| Crystal | Symmetry | System | Method | Remark | Result |
|---|---|---|---|---|---|
| gallium nitride (GaN) | - | interstitial Ti, charge +1, spin 3/2, about C3v symmetry, nucleus: Ti with 6 N at 2.18 to 2.38 Å and 6 Ga at 2.34 to 2.56 Å, part of the defect and with the most spin | hybrid DFT (HSE06) | not checked against measurements; the ground state is unsure | nuclear quadrupole coupling constant C_Q of ⁴⁷Ti 2.82 MHz; electric field gradient asymmetry parameter 0.00 |
| tetragonal SrTiO3 | I4/mcm | Cu on Ti's site, charge -2, spin 1/2, about C1 symmetry, nucleus: Ti with 6 O at 1.86 to 2.06 Å, 3.84 Å from the atom with the most spin, mean of 2 alike | DD-PBE0 on HSE06 geometries | not checked against measurements; some of the distortion may be the host's own | nuclear quadrupole coupling constant C_Q of ⁴⁷Ti 7.38 MHz |
| monoclinic gallium oxide | - | Ga vacancy adjacent to Ti on the Ga site, charge 0, spin 1, on the Ga site with 4 O at a mean 1.84 Å and the Ga site with 4 O at a mean 1.84 Å, about C2h symmetry, nucleus: Ti with 6 O at 1.96 to 1.97 Å, part of the defect, 3.71 Å from the atom with the most spin | PBEsol on HSE06 geometries | not checked against measurements; the sign means little, as η is near 1 | nuclear quadrupole coupling constant C_Q of ⁴⁷Ti -20.3 MHz |
| bixbyite indium oxide | Ia-3, cubic | O self-interstitial adjacent to Ti on the In site, charge 0, spin 1/2, on the In site with 6 O at a mean 2.19 Å, about C1 symmetry, nucleus: Ti with 7 O at 1.85 to 2.23 Å, part of the defect, 1.85 Å from the atom with the most spin | PBEsol on HSE06 geometries | not checked against measurements; this charge is never the stable one | nuclear quadrupole coupling constant C_Q of ⁴⁷Ti -38.4 MHz |